the Ru-Rh-Pt compound RuRh4Pt4 in I4/mmm, No. 139 was studied in HSE06, where its density of electronic states g(E) within roughly 0.2 eV on either side of the Fermi level equals 0.958 states/eV per atom. The (001) surface plane of Rh-Ni compound Rh5Ni4 in I4/mmm, No. 139 (film 3.6 angstroms in thickness) was studied in HSE06 (remark: doubtful), where its density of electronic states g(E) within roughly 0.2 eV on either side of the Fermi level equals 0.291 states/eV per atom. The (110) surface plane of TiWB2 (titanium tungsten boride) in Amm2, No. 38 (film 4.4 angstroms in thickness) was studied in WC, where its density of electronic states g(E) within roughly 0.2 eV on either side of the Fermi level equals 0.670 states/eV per atom. The (110) surface plane of Sc-Hf-Ru compound Sc4HfRu in P4/mmm, No. 123 (film 6.8 angstroms in thickness) was studied in r2SCAN, where its density of electronic states g(E) within roughly 0.2 eV on either side of the Fermi level equals 1.408 states/eV per atom. The (100) surface plane of Mg-Au-Cu compound MgAuCu2 in I4/mmm, No. 139 (film 7.7 angstroms in thickness) was studied in HSEsol+SOC (remark: doubtful), where its density of electronic states g(E) within roughly 0.2 eV on either side of the Fermi level equals 0.268 states/eV per atom. The (10-10) surface plane of Y-Pd-Ag-Ga compound Y4PdAg2Ga in R-3m, No. 166 (film 7.2 angstroms in thickness) was studied in r²SCAN+D3(BJ)+SOC, where its density of electronic states g(E) within roughly 0.2 eV on either side of the Fermi level equals 0.680 states/eV per atom. Within PBEsol, β-Cr2N in P-31m is found to have a density of electronic states g(E) within roughly 0.2 eV on either side of the Fermi level of 1.004 states/eV per atom. Within PBEsol, a slab cut parallel to the (10-10) plane of Ti-In-Al compound Ti3In3Al2 (~13 Å thick, indexed on the ordered crystal's axes, outermost Al replaced by Rh) (remark: doubtful: the average over energy may be far from the value at the Fermi level itself, and can even change the other way) is found to have a density of electronic states g(E) within roughly 0.2 eV on either side of the Fermi level of 0.808 states/eV per atom.